Calculated properties

1. Ag3 Pd2 Y3 (P-62m): r2SCAN+rVV10 D$_{calc}$ 7.78 g/cm3, energy relative to competing phases 15 meV atom⁻¹, E$_{coh}$ 4.49 eV per atom, density of states at the Fermi energy 0.68 per eV per atom
2. Li1 Nb3 O8 (P2$_1$/c), Zr incorporated on the Nb sublattice: the study of a defect (r2SCAN, along one configuration coordinate) Huang-Rhys factor of the defect 20.3, room-temperature linewidth of the acceptor emission band 0.719 eV
3. Cd2 Hg2 Se5 Zn1 (I-4m2), S in an interstitial position: the study of a defect (r2SCAN+rVV10, against HSE06's band edges) mid-gap defect formation energy in the most favourable chemical-potential limit 1.57 eV, energy to form the interstitial from its elemental reservoir at a mid-gap Fermi level 1.28 eV
4. Cu2S (P43212): r2SCAN meta-GGA calculated VBM–CBM gap 0.89 eV [experimental value: Cu2S (P21/c): band gap = 1.2 eV (p-type)]
5. Hg1 Na1 S3 Y1(0 1 0) slab (Cmcm): HSE06, as a correction to r2SCAN+rVV10 (remark: the crystal distorts in a learned potential) HSE06 ionisation potential (IP) for the lowest-energy facet 4.69 eV, EA (HSE06) 2.21 eV
6. Ge4 Hf5 (Pnma), temperature: 1200: PET-MAD, by classical dynamics at 300 K linear thermal expansion coefficient at room temperature from molecular dynamics with a universal interatomic potential 8.8 ppm/°C
7. Ag2 S1 (Cmcm): G0W0@r2SCAN (with r2SCAN's spin-orbit coupling added) calculated difference between the direct and fundamental band gaps (G0W0+SOC) 0.14 eV
8. Ge1 Ni1 O3 (R-3): r2SCAN+U largest atomic magnetic moment 1.70 μ_B, μ$_{0M}$ 0.00 T, lowest energy among non-FM spin configurations, referenced to FM -3 meV per magnetic atom
9. PaZrCo (Fddd): r2SCAN meta-GGA ΔH$_f$ -0.18 eV per atom
10. cubic Laves phase ErAl$_2$(3 3 1) slab: r2SCAN meta-GGA work function φ 3.53 eV
11. Na1 O6 Si2 Tb1 (P-1): HSE06 hybrid DFT ΔH$_f$ -3.04 eV per atom
12. Nb8 Pt1 Rh23 (P4/mmm): r2SCAN meta-GGA calculated VBM–CBM gap 0.00 eV
13. Ho1 Rh1 Sn1(11-21) slab (P-62m): r2SCAN meta-GGA specific surface energy 1.22 J m-2
14. Cd3 Se1 Te2(0 1 0) slab (Cc): RPBE (remark: relaxed again to a volume 10% larger than its try's) adsorption energy of atomic hydrogen at the GGA-RPBE level 1.34 eV
15. ordered ZnSe$_{0.2}$S$_{0.8}$ (I-4m2): r2SCAN+rVV10 ΔH$_f$ -0.94 eV per atom
16. Sr2(O2)F2 (C2/m): r2SCAN+rVV10 modulus of elasticity in shear 34 GPa, modulus of elasticity 90 GPa
17. Hg2 Sr3 (P4/mbm): r2SCAN meta-GGA D$_{calc}$ 6.07 g/cm3, energy relative to competing phases 3 meV atom⁻¹, E$_{coh}$ 1.74 eV per atom, density of states at the Fermi energy 0.80 per eV per atom
18. Ag6 Ca1 Ga2 (P4/mmm): r2SCAN meta-GGA D$_{calc}$ 8.05 g/cm3, energy relative to competing phases 33 meV atom⁻¹, E$_{coh}$ 2.94 eV per atom, density of states at the Fermi energy 0.33 per eV per atom
19. Al1 Pt1 Sc1 (Pnma): r2SCANh ΔH$_f$ -1.29 eV per atom
20. delafossite AgScO2 (R-3m): r2SCAN meta-GGA cell volume per atom 13.8 A^3/atom
21. Fe1 Sn2 Zr6 (P-62m): DFT (PBEsol) cell volume per atom 20.7 A^3/atom
22. Os1 Sb32 Sm16 Zn7 (I-42m): r2SCAN+rVV10 compression modulus 68 GPa
23. As1 Cu1 Si1 Te1(10-14) slab (R3m): RPBE specific surface energy 0.20 J m-2
24. B19 VPt (Pmma): r2SCAN meta-GGA compression modulus 222 GPa